Computed values

Crystal; Space group; System; Theory; Remark; Result
amorphous In-Ga-Zn oxide (In:Ga:Zn = 1:2:1); -; "Ga atom (neighbours O at 1.85, 1.92 and 1.92 Å; H at 1.53 Å; nearest metal Ga at 2.94 Å; 1.53 Å from the defect) at interstitial H (charge -1; as H on metal; nearest metals Ga at 1.5 Å, Zn at 2.3 Å, Ga at 3.1 Å, Ga at 3.2 Å and Ga at 3.2 Å)"; HSE06 on r2SCAN geometries; "such values missed their lab check; a learned potential made the glass; usually not the lowest form at this charge"; "quadrupole coupling C_Q of ⁷¹Ga -35.0 MHz; field-gradient asymmetry η 0.65"
silyl-transfer reaction HfI4 + SiH2Cl2 → Hf(SiHCl2)I3 + HI in the gas phase; -; -; ωB97X-D3(BJ); an atom bridges the metal and another atom in the product; "reaction entropy at 298 K and 1 bar 6.9 J/(mol K); zero-point contribution to the reaction enthalpy -9.0 kJ/mol"
amorphous Ga-Zn oxide (Ga:Zn = 1:2); -; "Ga atom (with a share of the trapped electrons; neighbours O at 1.91, 1.93 and 2.00 Å; nearest metal Zn at 2.47 Å; 1.42 Å from the defect) at an O vacancy (charge 0; the missing O was bonded to 1 Ga and 3 Zn; nearest metals Ga at 1.4 Å, Zn at 2.0 Å, Zn at 2.4 Å, Zn at 2.5 Å and Ga at 3.4 Å)"; HSE06 on r2SCAN geometries; "such values missed their lab check; a learned potential made the glass; includes a lasting rearrangement of the glass"; "quadrupole coupling C_Q of ⁷¹Ga -28.1 MHz; field-gradient asymmetry η 0.65"
CuCl* → Cu* + Cl* on θ-CuAl2(001) (Al-terminated) with 5.5 Cu/nm² preadsorbed; -; A = 1.46 nm²; harmonic transition-state theory on rev-vdW-DF2; "this method missed its lab check on clean surfaces' barriers; the layer has a lower arrangement that the search missed; the surface itself rearranges; the layer rearranges into a lower form than its reference; a lower path, on which other bonds change too, may exist"; log10 of the reaction probability per collision from the gas (300 °C) 0.0
fluorinated bixbyite In2O3(111), with 3.4 F per nm²; -; reaction In* + 3 F* + PEt3(g) → In vacancy + InF3(PEt3)(g) at a top In atom (originally bonded to 3 O and 3 F), 1.78 nm² cell; HSE06-D3(BJ)//r2SCAN+rVV10; not checked against measurements; overall reaction energy per atom removed 4.25 eV
reaction 2 Ni(iPr-dad)2(g) + 1/2 Si2Cl6(g) → Ni2Si(s) + 4 CH3CN(g) + 6 C2H4(g) + 4 C2H2(g) + 4 HCN(g) + 13/2 H2(g) + 3 HCl(g); -; iPr-dad: 1,4-diisopropyl-1,4-diazabutadiene; ωB97M-V with measured sublimation enthalpies and rev-vdW-DF2's formation energy of the solid; this method missed its lab check; reaction enthalpy at 298 K 22.29 eV
heavily doped AlSb (F-43m) with 3.12% substitution of Sb by Ge ([Ge] = 5.4×10²⁰ cm⁻³); -; periodic doping, neutral charge state, lattice vectors held at pristine r2SCAN+rVV10 values, SOC off; TASK on r2SCAN geometries; not checked against measurements; "band velocity relative to the undoped band's (corrected for the array's band folding, at the Fermi surface) 0.99; spectral weight kept by the unfolded band (at the Fermi surface) 97 %; share of the band on Ge (at the Fermi surface) 4.5 %; share of the band on the replaced atom before doping (at the Fermi surface) 2.7 %"
e⁻ + BF3(OC4H8) → [BF2(OC4H8)]⁺ + F⁻ + e⁻ in the gas phase; -; thf: tetrahydrofuran; CCSD(T)//ωB97X-D3(BJ); not checked against measurements; thermochemical threshold energy at 0 K 8.70 eV
alpha-Ga2O3; R-3c, rhombohedral; Ga-site Mn (Mn(Ga)), 1 × 10^20 defects per cm^3, each with charge +1 and 3 unpaired electrons, no scattering by free carriers, mean over crystal directions; PBEsol (partly with r2SCAN force constants) + T-matrix and Boltzmann transport; "the same calculation in r2SCAN missed its lab check on dopants that give free carriers; the defect's scattering is probably a little low; leaves out scattering by the defect's spin or reorientation"; lattice thermal conductivity at 300 K (with only the defect's force-constant change) 14.7 W/(m K)
an intermediate of the gas-phase ligand exchange HfI4 + BCl3 → HfClI3 + BCl2I; -; singlet, with both the old and the new bonds; PW6B95-D3(BJ)//ωB97X-D3(BJ); not checked against measurements; enthalpy at 298 K relative to the separated reactants -8.3 kJ/mol
anatase TiO2; I41/amd; Y on Ti's site; r2SCAN with HSE06 band edges; "such peaks were too low in GaN; this method missed its lab check on levels"; emission peak if radiative (electron capture at charge 0) 1.42 eV
Cl at the coincidence interface of Cu(111) with two sheets of 2H-MoS2; -; substituting on the most compressed Cu site, one solute atom per 1.04 nm², matched at 19:12 surface cells, rotated by 6.6°, MoS2 strained by -0.2% and -0.2%; r2SCAN+rVV10; "not checked against measurements; an idealized interface, with no sites tried inside the MoS2"; segregation energy from a substitutional site in bulk Cu (negative if bound) 0.06 eV